Relaxed structures from a DFT study of a regular Si-Si bond near the interface of SiO2 on Si(001) (model 2)

They can include metastable forms and reference structures, such as a clean host or a free molecule. Learned potentials proposed many of the starting structures, and made any amorphous part.

A reaction's end (H9NO84Si167), relaxed in r2SCAN:
261
Lattice="12.1738 0 0 0 12.1738 0 0.0833 -0.0539 29.9199" pbc="T T T"
H 12.107 8.165 0.057
Si 9.057 6.941 0.214
Si 7.025 10.741 0.54
Si 4.097 5.233 0.664
O 7.837 7.925 0.659
Si 0.925 0.401 0.82
O 8.588 5.566 0.93
H 3.521 1.223 1.097
Si 10.055 2.999 1.093
O 3.836 6.781 1.053
Si 11.151 7.744 1.096
O 2.031 11.41 1.139
Si 4.905 1.751 1.212
Si 0.017 4.088 1.219
Si 10.9 11.635 1.258
Si 7.301 8.831 1.938
O 2.967 9.084 1.883
Si 6.134 0.043 2.211
Si 8.72 4.578 2.231
Si 1.121 2.324 2.302
Si 4.724 3.745 2.369
Si 3.521 7.633 2.412
Si 9.907 1.139 2.482
Si 12.039 6.054 2.467
Si 10.978 9.645 2.464
Si 2.498 10.55 2.451
Si 6.725 4.258 3.537
Si 5.57 7.983 3.501
Si 7.914 0.649 3.635
Si 9.015 9.175 3.619
Si 4.338 11.481 3.611
Si 2.945 2.99 3.682
Si 1.779 6.658 3.707
Si 10.257 5.442 3.823
Si 0.621 10.208 3.826
Si 11.632 1.798 3.877
Si 6.111 6.111 4.898
Si 3.662 1.146 4.977
Si 7.291 2.462 4.994
Si 9.618 7.334 5.043
Si 4.918 9.694 5.011
Si 8.472 10.979 5.015
Si 2.372 4.819 5.055
Si 0.032 12.089 5.128
Si 10.952 3.638 5.161
Si 1.199 8.412 5.166
Si 4.271 5.462 6.311
Si 1.877 0.543 6.418
Si 5.47 1.81 6.354
Si 9.094 3.015 6.432
Si 7.837 6.688 6.407
Si 11.478 7.87 6.432
Si 3.08 9.072 6.399
Si 6.684 10.338 6.399
Si 10.315 11.524 6.4
Si 0.597 4.248 6.491
Si 4.859 3.64 7.719
Si 3.654 7.254 7.747
Si 6.076 12.159 7.736
Si 9.722 1.172 7.768
Si 1.226 2.372 7.777
Si 8.48 4.856 7.768
Si 12.118 6.071 7.817
Si 7.259 8.515 7.772
Si 10.908 9.711 7.777
Si 2.458 10.894 7.771
Si 7.906 0.545 9.109
Si 11.564 1.751 9.137
Si 3.042 3.017 9.117
Si 6.667 4.227 9.126
Si 1.803 6.701 9.122
Si 5.441 7.899 9.132
Si 9.088 9.101 9.134
Si 0.587 10.318 9.107
Si 4.27 11.54 9.113
Si 10.298 5.442 9.16
Si 7.268 2.351 10.448
Si 3.638 1.167 10.478
Si 10.927 3.583 10.473
Si 2.408 4.856 10.453
Si 6.073 6.08 10.474
Si 9.704 7.297 10.498
Si 1.182 8.527 10.499
Si 4.85 9.735 10.497
Si 8.517 10.921 10.516
Si 12.167 12.099 10.534
Si 5.463 1.736 11.835
Si 9.093 2.914 11.797
Si 0.576 4.25 11.81
Si 4.239 5.466 11.804
Si 2.997 9.187 11.845
Si 1.84 0.542 11.881
Si 7.886 6.702 11.851
Si 11.514 7.927 11.869
Si 6.683 10.332 11.858
Si 10.349 11.459 11.925
Si 1.228 2.425 13.135
Si 4.856 3.597 13.112
Si 8.444 4.764 13.058
Si 3.601 7.328 13.1
Si 9.707 1.123 13.233
Si 12.083 6.072 13.158
Si 7.321 8.557 13.244
Si 6.027 12.1 13.27
Si 10.952 9.664 13.4
Si 2.411 10.928 13.364
Si 10.202 5.378 14.424
Si 1.764 6.764 14.42
Si 5.419 7.947 14.45
Si 11.598 1.8 14.478
Si 3.07 3.005 14.478
Si 6.664 4.197 14.463
Si 7.864 0.499 14.61
Si 9.087 9.1 14.794
Si 0.611 10.309 14.816
Si 4.268 11.478 14.762
Si 2.529 4.955 15.644
Si 6.109 6.114 15.69
Si 7.385 2.436 15.842
Si 10.988 3.631 15.801
Si 9.14 6.931 15.847
H 11.053 7.474 15.757
Si 12.161 0.138 16.034
Si 3.67 1.271 15.96
Si 1.312 8.385 16.085
Si 4.931 9.558 16.123
Si 8.505 10.989 16.192
O 7.573 6.591 16.316
Si 0.673 4.497 16.974
Si 4.144 6.003 17.023
Si 5.562 1.99 17.198
Si 9.345 2.615 17.172
Si 11.649 7.285 17.175
Si 10.116 0.297 17.267
Si 3.326 8.253 17.302
Si 1.812 0.89 17.358
N 9.9 6.448 17.419
H 9.919 5.433 17.477
Si 6.788 9.973 17.567
O 0.257 5.931 17.694
O 5.326 3.335 18.086
H 9.366 6.748 18.236
H 2.183 11.925 18.236
O 6.022 0.854 18.256
O 11.293 8.37 18.343
Si 1.488 2.976 18.517
O 9.145 3.435 18.624
Si 4.273 4.399 18.704
O 3.105 8.553 18.913
Si 6.036 11.621 19.034
O 2.911 3.584 19.069
O 9.83 10.281 19.311
Si 7.308 8.449 19.406
O 6.338 7.134 19.526
O 8.887 7.934 19.511
Si 10.296 8.773 19.534
Si 10.481 11.755 19.457
O 4.549 11.38 19.642
O 0.478 2.919 19.788
O 12.058 11.734 19.887
O 4.899 4.968 20.085
Si 8.911 3.257 20.228
O 7.088 11.739 20.27
O 7.874 2.046 20.464
Si 3.006 8.348 20.513
H 7.054 9.248 20.625
O 9.66 0.202 20.712
Si 5.428 6.38 20.662
O 2.343 0.063 20.812
O 10.32 2.93 20.944
O 1.522 7.868 20.942
O 11.114 8.699 20.905
Si 8.106 0.55 21.037
O 8.267 4.549 20.97
O 4.151 7.311 21.024
Si 3.664 11.297 20.988
Si 0.768 -0.034 21.197
Si 11.902 2.773 21.201
O 3.24 9.765 21.24
Si 0.1 7.914 21.709
O 0.174 1.341 21.802
O 11.73 6.398 21.803
O 6.333 6.001 21.958
O 4.568 11.749 22.239
O 0.14 3.879 22.285
Si 7.368 4.799 22.314
O 0.679 11.004 22.314
H 7.892 0.458 22.483
O 6.625 3.414 22.744
Si 12.026 5.309 22.949
O 0.17 8.639 23.165
O 8.272 5.225 23.593
Si 0.075 10.21 23.565
O 1.171 5.804 23.718
Si 4.612 0.028 23.784
O 4.985 1.593 23.768
O 10.727 10.727 23.785
O 10.834 5.317 24.022
Si 6.145 2.651 24.096
O 3.156 11.931 24.437
Si 9.451 4.788 24.622
O 5.725 11.409 24.631
O 9.584 3.174 24.724
O 7.362 1.855 24.826
O 8.219 10.648 24.766
O 0.979 10.497 24.885
O 3.254 5.202 25.004
O 5.613 6.366 24.952
O 6.336 8.887 24.951
Si 9.744 11.09 25.02
O 5.531 3.76 25.085
O 9.695 0.534 25.221
Si 1.671 5.4 25.186
Si 6.742 10.398 25.35
Si 8.867 1.913 25.436
Si 4.761 5.103 25.497
Si 2.402 10.984 25.502
O 0.987 3.973 25.593
Si 6.061 7.608 25.881
O 3.329 9.712 25.881
O 9.22 5.447 26.085
O 1.304 6.61 26.203
O 10.317 10.172 26.219
O 2.921 2.463 26.567
O 7.396 7.243 26.716
O 0.461 1.55 26.809
Si 1.38 2.91 26.761
O 4.873 7.914 26.935
O 2.162 11.753 26.901
O 8.797 2.228 27.017
O 6.686 10.539 26.981
O 4.737 5.166 27.113
H 3.626 2.656 27.194
Si 8.286 6.019 27.277
Si 3.743 9 27.286
O 12.03 8.498 27.493
Si 1.106 7.427 27.591
Si 11.136 9.867 27.569
Si 0.906 0.23 27.674
O 7.308 4.812 27.763
O 12.009 11.207 27.849
O 2.438 8.298 27.929
O 5.43 2.918 28.077
O 1.12 3.697 28.133
Si 5.772 4.51 28.153
O 5.513 0.295 28.257
O 4.425 10.059 28.318
Si 5.842 10.869 28.356
O 9.276 0.141 28.49
Si 8.882 1.713 28.531
O 9.156 6.584 28.526
O 0.932 6.28 28.739
O 10.008 9.778 28.755
Si 5.866 1.675 29.037
O 1.263 0.746 29.171
O 7.46 1.827 29.286
Si 1.306 4.78 29.296
O 9.886 2.633 29.401
O 5.487 5.123 29.613
Si 9.39 11.083 29.579
O 2.88 4.693 29.74

A reaction's end (H9NO84Si167), relaxed in HSE06:
261
Lattice="12.1738 0 0 0 12.1738 0 0.0833 -0.0539 29.9199" pbc="T T T"
H 12.089 8.157 0.069
Si 9.041 6.935 0.229
Si 7.031 10.743 0.56
Si 4.105 5.247 0.687
O 7.83 7.92 0.688
Si 0.93 0.406 0.847
O 8.591 5.565 0.955
Si 10.053 3.005 1.114
O 3.889 6.796 1.088
Si 11.138 7.742 1.112
H 3.526 1.222 1.165
Si 4.913 1.75 1.245
Si 0.012 4.093 1.238
O 2.042 11.425 1.169
Si 10.91 11.637 1.288
O 2.985 9.095 1.904
Si 7.309 8.837 1.962
Si 6.15 0.045 2.232
Si 1.127 2.335 2.315
Si 8.731 4.584 2.258
Si 4.739 3.752 2.385
Si 3.541 7.649 2.434
Si 9.92 1.145 2.503
Si 12.043 6.062 2.482
Si 10.987 9.643 2.484
Si 2.512 10.557 2.471
Si 5.586 8 3.527
Si 6.736 4.263 3.555
Si 9.027 9.18 3.636
Si 4.354 11.488 3.628
Si 7.929 0.653 3.654
Si 2.957 2.998 3.69
Si 1.791 6.669 3.713
Si 10.269 5.451 3.841
Si 0.634 10.211 3.84
Si 11.645 1.808 3.89
Si 6.128 6.119 4.909
Si 3.677 1.155 4.983
Si 7.306 2.468 5.005
Si 4.938 9.709 5.033
Si 8.489 10.985 5.031
Si 2.389 4.83 5.058
Si 9.634 7.343 5.057
Si 0.047 12.096 5.135
Si 10.969 3.648 5.173
Si 1.22 8.419 5.179
Si 4.288 5.468 6.314
Si 1.894 0.551 6.422
Si 5.485 1.818 6.359
Si 9.109 3.023 6.437
Si 7.854 6.694 6.416
Si 11.498 7.876 6.44
Si 3.102 9.082 6.411
Si 6.704 10.351 6.418
Si 10.336 11.527 6.408
Si 0.617 4.261 6.494
Si 6.093 0.002 7.747
Si 4.88 3.648 7.721
Si 3.678 7.258 7.749
Si 9.741 1.179 7.763
Si 1.251 2.386 7.773
Si 8.498 4.862 7.772
Si 12.14 6.078 7.822
Si 7.278 8.52 7.777
Si 10.937 9.716 7.785
Si 2.481 10.907 7.778
Si 7.926 0.568 9.109
Si 11.585 1.763 9.117
Si 3.068 3.022 9.116
Si 6.685 4.237 9.13
Si 1.831 6.703 9.122
Si 5.463 7.901 9.134
Si 9.109 9.108 9.129
Si 0.62 10.316 9.115
Si 4.289 11.556 9.123
Si 10.318 5.447 9.157
Si 3.662 1.186 10.491
Si 7.296 2.372 10.458
Si 10.946 3.583 10.46
Si 2.442 4.86 10.45
Si 6.095 6.085 10.481
Si 9.726 7.303 10.489
Si 1.222 8.52 10.507
Si 4.867 9.739 10.488
Si 8.53 10.934 10.492
Si 12.195 12.118 10.505
Si 5.494 1.764 11.847
Si 9.121 2.943 11.809
Si 0.604 4.237 11.778
Si 4.264 5.472 11.815
Si 7.912 6.714 11.849
Si 6.697 10.345 11.832
Si 1.854 0.543 11.873
Si 11.542 7.921 11.854
Si 3.042 9.171 11.861
Si 10.37 11.488 11.87
Si 1.248 2.427 13.125
Si 4.914 3.63 13.139
Si 8.508 4.808 13.084
Si 12.13 6.05 13.123
Si 3.662 7.321 13.143
Si 9.722 1.123 13.207
Si 7.35 8.581 13.214
Si 6.03 12.099 13.248
Si 10.99 9.709 13.319
Si 2.419 10.919 13.346
Si 1.771 6.755 14.398
Si 11.606 1.794 14.456
Si 3.104 3 14.458
Si 6.736 4.251 14.497
Si 10.281 5.409 14.454
Si 5.504 7.946 14.491
Si 7.872 0.485 14.571
Si 9.141 9.149 14.689
Si 4.264 11.475 14.734
Si 0.611 10.28 14.775
Si 2.579 4.955 15.607
Si 7.386 2.413 15.801
Si 10.975 3.598 15.803
Si 6.329 6.182 15.784
Si 9.383 7.093 15.842
Si 3.672 1.26 15.944
Si 12.175 0.112 15.977
Si 0.99 8.263 16.043
Si 4.817 9.537 16.099
Si 8.484 10.957 16.138
O 7.848 6.618 16.404
Si 0.698 4.453 16.897
Si 4.197 6.031 16.984
Si 9.32 2.508 17.147
Si 10.125 0.239 17.189
Si 5.568 1.988 17.172
Si 3.122 8.2 17.239
Si 1.805 0.872 17.331
Si 11.242 7.025 17.371
Si 6.71 9.973 17.512
O 0.225 5.872 17.593
O 5.326 3.355 18.019
H 9.904 4.891 18.206
H 2.188 11.911 18.207
O 6.051 0.891 18.263
Si 1.491 2.968 18.474
N 10.103 5.814 18.575
O 11.29 8.083 18.609
O 9.018 3.173 18.661
Si 4.267 4.402 18.652
H 9.218 6.221 18.86
O 2.983 8.497 18.862
O 2.917 3.57 19.012
Si 6.042 11.635 18.995
O 9.976 10.245 19.156
H 10.653 5.675 19.418
Si 7.201 8.484 19.384
Si 10.55 11.735 19.374
O 6.283 7.129 19.483
O 8.782 8.035 19.582
Si 10.247 8.75 19.62
O 4.57 11.426 19.644
O 0.471 2.974 19.745
O 12.112 11.772 19.846
O 4.879 4.949 20.047
O 7.141 11.669 20.193
Si 8.864 3.128 20.284
Si 2.941 8.334 20.466
O 9.7 0.13 20.632
Si 5.381 6.369 20.618
H 6.837 9.266 20.584
O 7.877 1.938 20.71
O 2.366 0.058 20.831
O 10.329 2.918 20.92
O 8.223 4.469 20.945
O 4.078 7.277 20.963
O 1.45 7.93 20.952
O 10.996 8.765 21.04
Si 3.682 11.284 20.977
Si 8.158 0.388 21.059
Si 0.787 -0.014 21.182
Si 11.916 2.798 21.164
O 3.252 9.749 21.16
Si 12.219 7.972 21.749
O 0.218 1.38 21.765
O 11.694 6.443 21.821
O 6.313 6 21.899
O 0.12 3.925 22.236
Si 7.328 4.789 22.284
O 0.637 11.039 22.306
O 4.571 11.681 22.257
H 7.986 0.108 22.484
O 6.557 3.442 22.751
Si 11.996 5.331 22.946
O 0.169 8.68 23.206
O 8.254 5.221 23.546
Si 12.235 10.257 23.578
O 4.984 1.567 23.736
O 1.131 5.811 23.733
Si 4.618 0.004 23.786
O 10.714 10.762 23.809
O 10.799 5.311 24.009
Si 6.1 2.658 24.091
O 3.169 11.935 24.454
Si 9.41 4.803 24.609
O 5.732 11.403 24.645
O 9.545 3.194 24.747
O 7.328 1.891 24.831
O 8.214 10.625 24.802
O 0.971 10.557 24.884
O 3.214 5.246 25.026
O 5.597 6.352 24.969
O 6.319 8.879 24.971
Si 9.727 11.107 25.043
O 5.447 3.744 25.076
O 9.644 0.55 25.223
Si 1.631 5.421 25.205
Si 6.732 10.386 25.374
Si 8.828 1.931 25.451
Si 4.72 5.102 25.506
Si 2.392 11.014 25.52
O 0.956 3.996 25.623
Si 6.028 7.601 25.896
O 3.292 9.732 25.914
O 9.164 5.481 26.06
O 1.255 6.632 26.214
O 10.32 10.208 26.243
O 2.901 2.49 26.536
Si 1.369 2.93 26.779
O 7.349 7.246 26.753
O 0.444 1.577 26.854
O 4.825 7.907 26.925
O 2.151 11.794 26.909
O 8.772 2.223 27.035
O 6.666 10.535 27.001
O 4.717 5.15 27.12
H 3.605 2.612 27.178
Si 8.251 6.021 27.285
Si 3.717 9.003 27.303
O 12.014 8.518 27.516
Si 1.079 7.44 27.607
Si 11.13 9.892 27.592
Si 0.899 0.251 27.701
O 7.283 4.803 27.757
O 2.414 8.3 27.945
O 12.014 11.22 27.873
O 5.408 2.905 28.097
O 1.158 3.712 28.159
Si 5.751 4.496 28.157
O 5.491 0.281 28.291
O 4.422 10.039 28.34
Si 5.831 10.859 28.381
O 9.283 0.161 28.531
O 9.121 6.572 28.54
Si 8.866 1.724 28.553
O 0.909 6.288 28.749
O 10.006 9.802 28.775
Si 5.848 1.665 29.058
O 1.263 0.749 29.199
O 7.44 1.817 29.297
Si 1.3 4.8 29.321
O 9.853 2.655 29.425
O 5.472 5.113 29.613
Si 9.393 11.099 29.61
O 2.86 4.741 29.799

A reaction's end (H9NO84Si167), relaxed in HSE06:
261
Lattice="12.1738 0 0 0 12.1738 0 0.0833 -0.0539 29.9199" pbc="T T T"
H 12.081 8.143 0.073
Si 9.036 6.93 0.24
Si 7.027 10.735 0.557
Si 4.097 5.236 0.685
O 7.821 7.912 0.694
Si 0.924 0.395 0.843
O 8.582 5.557 0.96
Si 10.046 2.996 1.117
O 3.867 6.782 1.088
Si 11.131 7.734 1.119
H 3.52 1.216 1.152
Si 4.907 1.743 1.242
Si 0.005 4.087 1.242
O 2.033 11.414 1.171
Si 10.903 11.628 1.288
O 2.969 9.082 1.908
Si 7.297 8.831 1.963
Si 6.141 0.036 2.229
Si 1.118 2.325 2.313
Si 8.721 4.574 2.26
Si 4.73 3.743 2.385
Si 3.526 7.636 2.436
Si 9.91 1.135 2.502
Si 12.03 6.052 2.489
Si 10.977 9.637 2.487
Si 2.5 10.547 2.473
Si 5.572 7.99 3.525
Si 6.725 4.255 3.557
Si 9.014 9.175 3.637
Si 4.343 11.479 3.627
Si 7.917 0.647 3.652
Si 2.946 2.989 3.689
Si 1.777 6.658 3.719
Si 10.255 5.441 3.845
Si 0.621 10.203 3.842
Si 11.635 1.799 3.89
Si 6.113 6.112 4.91
Si 3.664 1.146 4.983
Si 7.292 2.46 5.008
Si 4.92 9.698 5.03
Si 8.473 10.98 5.029
Si 2.373 4.817 5.061
Si 9.616 7.336 5.057
Si 0.033 12.088 5.137
Si 10.955 3.636 5.174
Si 1.201 8.409 5.179
Si 4.271 5.461 6.315
Si 1.879 0.543 6.421
Si 5.47 1.81 6.36
Si 9.096 3.013 6.44
Si 7.837 6.688 6.418
Si 11.478 7.869 6.44
Si 3.081 9.072 6.408
Si 6.687 10.34 6.411
Si 10.318 11.523 6.407
Si 0.599 4.249 6.498
Si 6.078 -0.013 7.741
Si 4.861 3.641 7.72
Si 3.656 7.253 7.75
Si 9.726 1.171 7.771
Si 1.23 2.371 7.778
Si 8.482 4.855 7.771
Si 12.119 6.071 7.82
Si 7.26 8.516 7.778
Si 10.91 9.711 7.781
Si 2.459 10.895 7.773
Si 7.908 0.545 9.108
Si 11.568 1.751 9.135
Si 3.045 3.017 9.115
Si 6.668 4.227 9.125
Si 1.804 6.703 9.12
Si 5.442 7.899 9.131
Si 9.089 9.102 9.134
Si 0.589 10.319 9.106
Si 4.271 11.541 9.111
Si 10.299 5.443 9.16
Si 7.269 2.351 10.442
Si 2.41 4.858 10.446
Si 3.639 1.168 10.472
Si 10.93 3.583 10.466
Si 6.075 6.08 10.468
Si 9.706 7.298 10.494
Si 1.184 8.529 10.494
Si 4.852 9.737 10.491
Si 8.519 10.923 10.511
Si 12.169 12.1 10.528
Si 5.466 1.734 11.826
Si 9.096 2.912 11.786
Si 0.577 4.254 11.799
Si 4.241 5.468 11.793
Si 7.887 6.702 11.844
Si 2.999 9.192 11.834
Si 6.684 10.334 11.848
Si 1.842 0.544 11.871
Si 11.516 7.93 11.86
Si 10.353 11.459 11.917
Si 8.446 4.761 13.042
Si 1.228 2.428 13.119
Si 4.859 3.597 13.095
Si 12.084 6.074 13.145
Si 3.603 7.332 13.082
Si 9.709 1.123 13.22
Si 7.325 8.561 13.23
Si 6.027 12.1 13.259
Si 10.958 9.668 13.389
Si 2.415 10.932 13.35
Si 6.667 4.191 14.444
Si 10.203 5.378 14.405
Si 1.767 6.773 14.398
Si 5.42 7.954 14.429
Si 11.598 1.804 14.46
Si 3.071 3.008 14.454
Si 7.869 0.496 14.592
Si 4.268 11.479 14.749
Si 9.091 9.104 14.774
Si 0.62 10.316 14.799
Si 2.529 4.96 15.613
Si 6.107 6.113 15.655
H 11.084 7.463 15.696
Si 7.387 2.429 15.825
Si 10.988 3.632 15.782
Si 9.126 6.932 15.811
Si 3.667 1.278 15.936
Si 12.169 0.147 16.012
Si 1.322 8.392 16.062
Si 4.937 9.559 16.106
Si 8.508 10.991 16.172
O 7.568 6.593 16.281
Si 0.674 4.508 16.944
Si 4.146 6.008 16.983
Si 11.653 7.295 17.125
Si 10.124 0.297 17.237
Si 5.558 1.993 17.174
Si 9.346 2.612 17.151
Si 1.81 0.918 17.337
Si 3.332 8.251 17.279
H 9.923 5.457 17.439
N 9.9 6.471 17.374
O 0.249 5.941 17.649
Si 6.791 9.987 17.55
O 5.334 3.351 18.039
O 5.986 0.86 18.245
H 9.374 6.78 18.191
H 2.183 11.963 18.226
O 11.299 8.378 18.291
Si 1.5 3.008 18.497
O 9.138 3.423 18.604
Si 4.29 4.415 18.666
O 3.104 8.52 18.894
O 2.93 3.603 19.03
Si 6.032 11.631 19.021
O 9.863 10.282 19.284
Si 7.33 8.469 19.39
Si 10.497 11.76 19.428
O 6.355 7.164 19.528
O 8.905 7.943 19.468
Si 10.318 8.772 19.494
O 4.559 11.37 19.648
O 0.511 2.975 19.78
O 12.069 11.761 19.865
O 4.922 4.986 20.04
Si 8.924 3.254 20.21
O 7.094 11.752 20.244
O 7.891 2.047 20.464
Si 3.012 8.328 20.494
Si 5.447 6.386 20.643
H 7.105 9.277 20.607
O 9.666 0.201 20.675
O 2.35 0.049 20.806
O 10.343 2.932 20.9
O 1.535 7.841 20.936
O 11.139 8.677 20.859
Si 8.12 0.547 21.016
O 8.286 4.538 20.969
O 4.164 7.306 21.01
Si 3.665 11.279 20.984
Si 0.774 -0.016 21.18
Si 11.921 2.801 21.18
O 3.232 9.749 21.212
Si 0.11 7.912 21.694
O 0.205 1.371 21.769
O 11.728 6.407 21.825
O 6.345 5.989 21.936
O 4.555 11.712 22.25
O 0.123 3.892 22.287
Si 7.377 4.789 22.304
O 0.649 11.04 22.308
H 7.916 0.436 22.461
O 6.626 3.412 22.736
Si 12.014 5.315 22.966
O 0.175 8.664 23.133
O 8.272 5.211 23.589
Si 0.074 10.226 23.555
O 5.006 1.571 23.744
O 1.155 5.797 23.744
Si 4.622 0.011 23.785
O 10.726 10.723 23.804
O 10.822 5.319 24.036
Si 6.142 2.65 24.083
O 3.177 11.933 24.461
Si 9.44 4.792 24.636
O 5.738 11.395 24.627
O 7.359 1.877 24.833
O 9.581 3.182 24.761
O 8.223 10.629 24.794
O 0.992 10.505 24.862
O 3.236 5.214 25.027
O 5.603 6.359 24.96
O 6.336 8.876 24.974
Si 9.742 11.089 25.035
O 5.495 3.753 25.055
O 9.677 0.533 25.22
Si 1.655 5.402 25.212
Si 6.741 10.387 25.366
Si 8.859 1.915 25.452
Si 4.748 5.096 25.495
Si 2.399 10.991 25.508
O 0.978 3.979 25.631
Si 6.044 7.597 25.896
O 3.312 9.718 25.906
O 9.194 5.46 26.092
O 1.283 6.614 26.222
O 10.323 10.187 26.24
O 2.903 2.454 26.585
O 7.365 7.23 26.746
Si 1.372 2.912 26.793
O 0.446 1.56 26.852
O 4.846 7.904 26.933
O 2.139 11.762 26.898
O 8.789 2.204 27.036
O 6.67 10.542 26.994
O 4.742 5.143 27.11
H 3.614 2.641 27.204
Si 8.266 6.012 27.298
Si 3.73 8.995 27.3
O 12.024 8.504 27.516
Si 1.093 7.429 27.608
Si 11.132 9.874 27.591
Si 0.898 0.232 27.697
O 7.298 4.796 27.778
O 2.426 8.294 27.943
O 12.007 11.208 27.875
O 5.415 2.904 28.1
O 1.136 3.7 28.166
Si 5.763 4.494 28.162
O 5.491 0.28 28.29
O 4.427 10.037 28.337
Si 5.835 10.859 28.374
O 9.282 0.145 28.532
Si 8.872 1.709 28.554
O 9.127 6.574 28.552
O 0.917 6.282 28.754
O 10.006 9.784 28.774
Si 5.851 1.661 29.058
O 1.264 0.731 29.195
O 7.444 1.807 29.295
Si 1.295 4.79 29.323
O 9.857 2.64 29.429
O 5.466 5.113 29.613
Si 9.393 11.082 29.608
O 2.858 4.72 29.793
